[r2SCAN meta-GGA] rhombohedral BaCa₆O₁₇P₄ in R3̄m, No. 166, (011̄2) facet, a half layer of BaO termination above 2 O: displacement of surface barium atoms away from the middle of the slab = -0.43 angstrom, displacement of surface oxygen atoms away from the middle of the slab = -0.57 angstrom
[r2SCAN meta-GGA] cubic AlMoFe₂ in Fm3̄m, No. 225, (1 0 0) facet, a half layer of Fe termination above MoAl: displacement of surface iron atoms away from the middle of the slab = -0.07 angstrom
[r2SCAN meta-GGA] SnNb2O6 in C2/c, (001) surface, ending in O over O and O: displacement of surface oxygen atoms away from the middle of the slab = 0.06 angstrom
[r2SCAN meta-GGA] Sc6AsS5 in C2/m, (10-1) surface, ending in Sc6AsS5 over Sc6AsS5: displacement of surface scandium atoms away from the middle of the slab = -0.19 angstrom, displacement of surface sulfur atoms away from the middle of the slab = 0.10 angstrom, displacement of surface arsenic atoms away from the middle of the slab = 0.29 angstrom
[r2SCAN meta-GGA] LaNiSi2 in Cmcm, (110) surface, ending in La over Si: displacement of surface lanthanum atoms away from the middle of the slab = -0.11 angstrom
[r2SCAN meta-GGA] Sc6Al2N in Fm-3m, (110) surface, ending in half a plane of Sc over Sc2Al2N: displacement of surface scandium atoms away from the middle of the slab = -0.08 angstrom
[r2SCAN meta-GGA] Sr2IrO4 in I41/acd, (001) surface, ending in O over Sr: displacement of surface oxygen atoms away from the middle of the slab = -0.01 angstrom
[r2SCAN meta-GGA] ABW-type LiZnPO₄·H₂O, (1 0 0) facet, H (out of H2O) termination above OH (out of H2O), O, Zn and PO: displacement of surface hydrogen atoms away from the middle of the slab = 0.19 angstrom
[r2SCAN meta-GGA] orthorhombic WTa in Cmmm, No. 65, (1 1 0) facet, a half layer of W termination above Ta: displacement of surface tungsten atoms away from the middle of the slab = -0.31 angstrom
[r2SCAN meta-GGA] monoclinic Ca₃Si₂P₄ in P2₁/c, No. 14, (1 0 1̄) facet, Si termination above SiP: displacement of surface silicon atoms away from the middle of the slab = -0.90 angstrom
[r2SCAN meta-GGA] triclinic W₂La₂O₉, (1 0 0) facet, a half layer of O termination above a half layer of O and O: displacement of surface oxygen atoms away from the middle of the slab = -0.09 angstrom
[r2SCAN meta-GGA] BaSr3O4 in Cmmm, (130) surface, ending in half a plane of BaSr over O: displacement of surface barium atoms away from the middle of the slab = -0.03 angstrom, displacement of surface strontium atoms away from the middle of the slab = 0.00 angstrom
[r2SCAN meta-GGA] hexagonal Ni₃Sc₂Si in P6₃/mmc, No. 194, (101̄2) facet, Sc termination above 2 Ni, Sc and Ni: displacement of surface scandium atoms away from the middle of the slab = -0.18 angstrom
[r2SCAN+rVV10] trigonal trimagnesium diantimonide, (011̄1) facet, Sb termination above Mg: displacement of surface antimony atoms away from the middle of the slab = 0.17 angstrom
[r2SCAN+rVV10] monoclinic C₇H₃AgN₂O₆ in P2₁/c, No. 14, (0 0 1) facet, O termination above Ag: displacement of surface oxygen atoms away from the middle of the slab = -0.02 angstrom
[r2SCAN meta-GGA] tetragonal AgIrY₂C in P4/mmm, No. 123, (0 0 1) facet, a half layer of IrAg termination above Y₂C: displacement of surface iridium atoms away from the middle of the slab = -0.26 angstrom, displacement of surface silver atoms away from the middle of the slab = -0.07 angstrom
[r2SCAN+U] perovskite VTbO₃ in Pnma, No. 62, (1 0 0) facet, 2 O termination above Tb: displacement of surface oxygen atoms away from the middle of the slab = -0.21 angstrom
[r2SCAN meta-GGA] cubic Ga₄Co in Im3̄m, No. 229, (3 1 0) facet, a half layer of CoGa₂ termination above 2 Ga: displacement of surface cobalt atoms away from the middle of the slab = -2.53 angstrom, displacement of surface gallium atoms away from the middle of the slab = -0.82 angstrom
[r2SCAN meta-GGA] monoclinic Nb₆O in C2/m, No. 12, (0 0 1) facet, a half layer of O termination above 2 Nb: displacement of surface oxygen atoms away from the middle of the slab = -0.21 angstrom
[r2SCAN meta-GGA] pyrite-type OsS2 in Pa-3, (110) surface, ending in S over Os2S2: displacement of surface sulfur atoms away from the middle of the slab = -0.12 angstrom
[r2SCAN meta-GGA] rutile tin(IV) oxide in P4₂/mnm, No. 136, (1 1 0) facet, O termination above Sn₂O₂: displacement of surface oxygen atoms away from the middle of the slab = 0.05 angstrom
[r2SCAN meta-GGA] monoclinic Zn₂GeSiN₄ in P2₁, No. 4, (1 0 1̄) facet, N (out of ZnN) termination above Zn (out of ZnN) and Zn: displacement of surface nitrogen atoms away from the middle of the slab = -0.01 angstrom
[r2SCAN meta-GGA] 6H-IrSrO₃, (0 1 0) facet, a half layer of SrIrO termination above 2 O: displacement of surface oxygen atoms away from the middle of the slab = 0.02 angstrom, displacement of surface iridium atoms away from the middle of the slab = -0.64 angstrom, displacement of surface strontium atoms away from the middle of the slab = -0.20 angstrom
[r2SCAN meta-GGA] Ca2GaRuO6 in P21/c, (10-1) surface, ending in 2 O over O: displacement of surface oxygen atoms away from the middle of the slab = -0.16 angstrom